Simulation summary

caesium hexafluorotantalate (#225)
functional: PBEsol+D3(BJ)-ATM
bulk modulus: 13 GPa

SnZrYC (#164)
functional: PET-OMat-S (machine-learned potential)
bulk modulus: 93 GPa

Pb2Sn2Se2TeS (Cm)
functional: vdW-DF2
bulk modulus: 25 GPa

SnCuIn (#216)
functional: HSE06
bulk modulus: 64 GPa

AgCuGeSeTe2 (#4)
functional: PET-OMat-S (machine-learned potential)
bulk modulus: 46 GPa

HgCd3S3Se (#160)
functional: LDA
bulk modulus: 62 GPa

ScAsO3 (R3m)
functional: GGA-PBEsol
bulk modulus: 90 GPa

Pd6TeSe3 (R3)
functional: PET-OMat-S (machine-learned potential)
bulk modulus: 86 GPa

AuNi2 (#139)
functional: GGA-PBEsol
bulk modulus: 200 GPa

NiVTi2 (#123)
functional: GGA-PBEsol
bulk modulus: 163 GPa

ZrNiCuAl (F-43m)
functional: r²SCAN
bulk modulus: 153 GPa

InLuY2Mg2 (#164)
functional: GGA-PBEsol
bulk modulus: 53 GPa